* P63/mmc WSe2 (0001) covered by Aem2 Bi2TeO5 (100): r2SCAN+rVV10 interface separation energy 0.329 J/m2, minimum interfacial distance 3.30 Å, interfacial dipole shift -0.0138 eV
* Fm-3m Al(100) on Fddd RuAl2(001): r2SCAN+rVV10 minimum interfacial distance 2.53 Å, interfacial dipole shift -0.0598 eV
* LaSi/SiGe (110) contact: r2SCAN with HSE06 band edges n-SBH 0.537 eV, p-SBH 0.497 eV
* Fm-3m Cu (100) deposited on P212121 BaSiO3 (001): r2SCAN+rVV10 with HSE06 band edges (remark: this method failed a lab check: a barrier's change between two metals on one substrate) n-SBH 2.48 eV, p-SBH 3.98 eV
* C2/m Gd3BiO3 (100) grown on F-43m GaAs (100), coincidence cell 2: r2SCAN+rVV10 with HSE06 band edges (remark: 4f levels left out) valence band step from GaAs to Gd3BiO3 1.16 eV, conduction band step from GaAs to Gd3BiO3 0.471 eV
* Sc3MgN [#221]: r²SCAN bulk modulus 96 GPa
* Ti3Si [#221]: r²SCAN bulk modulus 137 GPa
* P63/mmc AuSn (10-10) covered by P-6m2 NbN (10-10): r2SCAN+rVV10 interface separation energy 0.879 J/m2, minimum interfacial distance 2.22 Å, contact potential difference Φ(NbN) − Φ(AuSn) 1.18 eV
* Cu6InGe [#25]: r2SCAN+rVV10 formation energy 0.00 eV/atom
* Cu(001) on WO3(−101) (monoclinic tungsten trioxide structure): r2SCAN+rVV10 with HSE06 band edges n-SBH 0.0387 eV
* Fm-3m LaP (100) covered by Fm-3m TiC (100): r2SCAN+rVV10 minimum interfacial distance 1.86 Å, interfacial dipole shift 1.25 eV
* A15 Nb3Te: r²SCAN volume 18.3 Å3/atom
* I41/amd HfSiO4(110) on P21/m Zn3Mo2O9(001): r2SCAN+rVV10 interface separation energy 1.03 J/m2, minimum interfacial distance 1.90 Å, interfacial dipole shift 0.370 eV
* Ba6BiP3 [P21/m]: r2SCAN+rVV10 density ρ 4.66 g cm⁻³, energy relative to competing phases 18 meV atom⁻¹, E_coh per atom 3.88 eV/atom
* Fm-3m Pt (110) deposited on P-43m Cu3VSe4 (110), coincidence cell 2: r2SCAN+rVV10 with HSE06 band edges (remark: this method failed a lab check: a barrier's change between two metals on one substrate) n-SBH 0.819 eV, p-SBH 0.877 eV
* P-3m1 CaCd2Sb2 (0001) covered by P63/mmc BN (0001): r2SCAN+rVV10 interface separation energy 0.355 J/m2, minimum interfacial distance 3.18 Å, interfacial dipole shift -0.572 eV
* Fm-3m Xe (110) covered by Pm-3m CsBr (110): r2SCAN+rVV10 interface separation energy 0.116 J/m2, minimum interfacial distance 4.17 Å, interfacial dipole shift 0.170 eV
* Pt3Sn(111) on ZrO2(110) (polar orthorhombic hafnia structure): r2SCAN+rVV10 (remark: this method failed a lab check: a work of adhesion's change between two substrates) work of interfacial separation per unit area 1.50 J/m2, work of adhesion (limited to the metal's work of cohesion) 1.50 J/m2, Young contact angle θ_Y 96.9 deg
* Pb2O3 [P21/c]: HSE06 with spin-orbit coupling where it matters, at 300 K density of states effective mass for electrons m_de with the HSE06 hybrid functional 2.27 m_e
* Fm-3m Ar(111) on R-3c Al2O3(0001): r2SCAN+rVV10 with HSE06 band edges valence band step from Al2O3 to Ar -3.75 eV, conduction band step from Al2O3 to Ar -1.54 eV
* F-43m GaAs(110) on R-3m CuInO2(11-20): r2SCAN+rVV10 interface separation energy 0.909 J/m2, minimum interfacial distance 1.93 Å, interfacial dipole shift 0.612 eV
* Pm-3m KZnF3 (100) covered by I41/amd Sn (110): r2SCAN+rVV10 (remark: this method failed a lab check: work of separation) interface separation energy 0.454 J/m2
* Pnma Ca3AsN (100) covered by P-3m1 Co2AlSi2 (11-20): r2SCAN+rVV10 (remark: this method failed a lab check: work of separation) interface separation energy 1.39 J/m2
* I4/mmm KAgO (110) grown on P42/mnm MgF2 (101): r2SCAN+rVV10 with HSE06 band edges valence band step from MgF2 to KAgO 3.49 eV, conduction band step from MgF2 to KAgO -3.18 eV